According to ωB97X-D3(BJ), the gas-phase TS connecting the reactants SiCl3(CH2CH2CH3) and cyclo[CH2SiH2CH2SiH2] with the product SiCl2(CH2CH2CH3)(CH2SiH2CH2SiH2Cl) (singlet path; second reactant: a molecular model of a carbosilane ring of two Si; surface modeled: a low-k organosilicate) has a magnitude of the imaginary frequency of 83 cm-1, a Cl-Si distance (additional bond between the two reactants) of 2.93 Å, a Cl-Si Mayer bond order (additional bond between the two reactants) of 0.19 and a total Hirshfeld charge on the first reactant's atoms of -0.27 e.

According to ωB97X-D3(BJ), the transition state of the gas-phase abstraction reaction between MoO2Br2 and SiCl3 to give MoO2Br and SiBrCl3 (doublet path) has a magnitude of the imaginary frequency of 45 cm-1, a Mo-Si distance (additional bond between the two reactants) of 2.77 Å, a Mo-Si Mayer bond order (additional bond between the two reactants) of 0.45, a total Hirshfeld charge on the first reactant's atoms of -0.09 e and a net spin population on the first reactant's atoms of 0.70.

According to ωB97X-D3(BJ), the transition state of the gas-phase protolysis Ru(C2H5)Cp(CO)2 + HI → Ru(C2H5)I(CO)2 + CpH (singlet path) has a magnitude of the imaginary frequency of 420 cm-1 and a total Hirshfeld charge on the first reactant's atoms of 0.51 e.

According to ωB97X-D3(BJ), the transition state of the gas-phase ligand exchange Ir(acac)(CO)2 + SiH2Cl2 → IrCl(CO)2 + SiH2ClOC(CH3)(CHC(CH3)(O)) (singlet path, step 1 of 2; acac: acetylacetonate) has a magnitude of the imaginary frequency of 40 cm-1 and a total Hirshfeld charge on the first reactant's atoms of 0.11 e.

According to ωB97X-D3(BJ), the TS of the ligand exchange Rh(CH2CHCH2)(CO)2(g) + Si2H6(g) → RhH(CO)2(g) + CH2CHCH2SiH2SiH3(g) (singlet path, step 1 of 2) has a magnitude of the imaginary frequency of 44 cm-1, a Rh-Si distance (additional bond between the two reactants) of 2.53 Å, a Rh-Si Mayer bond order (additional bond between the two reactants) of 0.47 and a total Hirshfeld charge on the first reactant's atoms of 0.14 e.

At the ωB97X-D3(BJ) level, the transition state of the gas-phase oxidative addition RhCl(PF3)2 + HCl → RhHCl2(PF3)2 (singlet path) shows a magnitude of the imaginary frequency of 811 cm-1 and a total Hirshfeld charge on the first reactant's atoms of 0.10 e.

At the ωB97X-D3(BJ) level, the transition state of the gas-phase protolysis Rh(CH2CHCHCH2)Cp + HCOOH → Rh(CH2CHCHCH2)(HCOO) + CpH (singlet path) shows a magnitude of the imaginary frequency of 1486 cm-1 and a total Hirshfeld charge on the first reactant's atoms of 0.14 e.

According to ωB97X-D3(BJ), the TS of the ligand exchange SiH2I2(g) + Al(CH3)3(g) → SiH2ICH3(g) + Al(CH3)2I(g) (singlet path) has a magnitude of the imaginary frequency of 146 cm-1, a Si-Al distance (additional bond between the two reactants) of 2.84 Å, a Si-Al Mayer bond order (additional bond between the two reactants) of 0.17 and a total Hirshfeld charge on the first reactant's atoms of -0.06 e.